Computed values

| compound | symmetry | case | functional | result |
|---|---|---|---|---|
| ordered AlP₀.₅As₀.₅ | C2/m, #12 | neutral P vacancy defect, supercell size: 32 atoms | PBEsol | density of states within about 0.4 eV of the Fermi level 0.172 states/eV per atom |
| Mg₃YRhNi₇ | Cm, #8 | Ca incorporated on the Mg sublattice (next to 1 Mg, 9 Ni, 3 Rh and 3 Y), 1 out of 9 | SCAN+rVV10 | density of states within about 0.4 eV of the Fermi level 0.887 states/eV per atom |
| Ba₂MgCu₃As₄ | P4̄m2, #115 | neutral As vacancy defect (site 2 of 3), supercell size: 30 atoms | HSE06 | density of states within about 0.4 eV of the Fermi level 0.125 states/eV per atom |
| Sr2Rh4CuSb3 | P-4m2 | neutral Kr interstitial, 30-atom cell | r2SCAN | density of states within about 0.4 eV of the Fermi level 0.606 states/eV per atom |
| Ta2RuCN2 | Pm | - | vdW-DF | density of states within about 0.4 eV of the Fermi level 0.542 states/eV per atom |
| PdCuAsO | P4/nmm | neutral As-on-Cu antisite, 32-atom cell | r2SCAN-L | density of states within about 0.4 eV of the Fermi level 0.586 states/eV per atom |
| Zr₄N₃ | C2/m, #12 | - | HSE06 | density of states within about 0.4 eV of the Fermi level 0.312 states/eV per atom |
| B8 AlP | - | - | r2SCAN | density of states within about 0.4 eV of the Fermi level 0.141 states/eV per atom |
| CaPtPdAl₂ | P4/nmm, #129 | neutral Al antisite on the Pt site, supercell size: 40 atoms | LAK | density of states within about 0.4 eV of the Fermi level 0.443 states/eV per atom |
| LaSc₃Al₈ | Cm, #8 | Ti incorporated on the Sc sublattice (next to 12 Al, 3 La and 1 Sc), 1 out of 9 | r2SCAN | density of states within about 0.4 eV of the Fermi level 0.539 states/eV per atom |
| Mo₃W₃Ir₄Ni₂ | Imm2, #44 | - | r2SCAN+rVV10 | density of states within about 0.4 eV of the Fermi level 0.748 states/eV per atom |
| MgCu5 | R32 | neutral N interstitial, 24-atom cell | HSE06 | density of states within about 0.4 eV of the Fermi level 0.230 states/eV per atom |
| full-Heusler MnCo₂Si | - | In incorporated on the Co sublattice, with 6.25% indium | LDA | density of states within about 0.4 eV of the Fermi level 0.616 states/eV per atom; spin polarisation near the Fermi level -6.98 %; net spin moment of the cell 39.67 μB; largest spin moment on one atom 2.900 μB |
| Sc₄RhPd₂In | R3̄m, #166 | Li incorporated on the Pd sublattice, 1 out of 8 | r2SCAN | density of states within about 0.4 eV of the Fermi level 0.593 states/eV per atom |
| Pt₃Sn₂ | Cmcm, #63 | - | HSE06 | density of states within about 0.4 eV of the Fermi level 0.310 states/eV per atom |
| Si₆C | I4̄m2, #119 | - | r2SCAN | density of states within about 0.4 eV of the Fermi level 0.036 states/eV per atom |
| La₂RuCo₃ | P6₃/mmc, #194 | - | HSE06 | density of states within about 0.4 eV of the Fermi level 0.575 states/eV per atom |
| Ta₅RhPt₄ | P4/mmm, #123 | - | r2SCAN+D3(BJ)-ATM | density of states within about 0.4 eV of the Fermi level 0.591 states/eV per atom |
| Sr₂Ir₂InSi | P4mm, #99 | neutral Sr vacancy defect (9-fold site), supercell size: 24 atoms | PBEsol | density of states within about 0.4 eV of the Fermi level 0.406 states/eV per atom |
| Ag₄Al₅ | C2/m, #12 | Pb incorporated on the Ag sublattice (next to 5 Ag and 7 Al), 1 out of 12 | revTPSS | density of states within about 0.4 eV of the Fermi level 0.325 states/eV per atom |
| La₂RuNi₃Si₄ | P4̄m2, #115 | Cu incorporated on the Ni sublattice (4-fold site), with 16.7% copper | r2SCAN+rVV10 | density of states within about 0.4 eV of the Fermi level 0.493 states/eV per atom |
| CoIrSi₄ | P4/mmm, #123 | - | BLYP | density of states within about 0.4 eV of the Fermi level 0.333 states/eV per atom |
| Ta₃W₂Mo | Pm, #6 | neutral W vacancy defect (8-fold site), supercell size: 36 atoms | optB88-vdW | density of states within about 0.4 eV of the Fermi level 0.819 states/eV per atom |
| Ti₂Mo₂S₇Te | P3m1, #156 | neutral Te antisite on the S site (site 6 of 7), supercell size: 36 atoms | v2-sregTM | density of states within about 0.4 eV of the Fermi level 0.346 states/eV per atom; spin polarisation near the Fermi level 15.59 %; largest spin moment on one atom 0.489 μB |
| Au5Sn | R32 | Pb substituting for Sn, 1 in 4 | HSE12s | density of states within about 0.4 eV of the Fermi level 0.221 states/eV per atom |
| AlB2-type TaB2 | P6/mmm | - | PBEsol+SOC | density of states within about 0.4 eV of the Fermi level 0.332 states/eV per atom |
| Y₄C₂Te | P2₁/m, #11 | - | PBEsol | density of states within about 0.4 eV of the Fermi level 0.517 states/eV per atom |
| HfTi₂N | Cmmm, #65 | Cr incorporated on the Ti sublattice, 1 out of 18 | r2SCAN | density of states within about 0.4 eV of the Fermi level 0.501 states/eV per atom |
| Ge₆Si₅C | Pm, #6 | P incorporated on the Ge sublattice (site 2 of 6), 1 out of 12 | HSE06 | density of states within about 0.4 eV of the Fermi level 0.106 states/eV per atom |
| Hf₆CuZn₅ | C2/m, #12 | neutral Hf vacancy defect (next to 1 Cu and 7 Zn), supercell size: 24 atoms | v2-sregTM | density of states within about 0.4 eV of the Fermi level 0.833 states/eV per atom |
| anti-NiAs-type NbN | - | - | mBEEF | density of states within about 0.4 eV of the Fermi level 0.197 states/eV per atom |
| SrLa₂AlO | P4/mmm, #123 | neutral La vacancy defect, supercell size: 30 atoms | r2SCAN+D3(BJ)-ATM | density of states within about 0.4 eV of the Fermi level 0.504 states/eV per atom |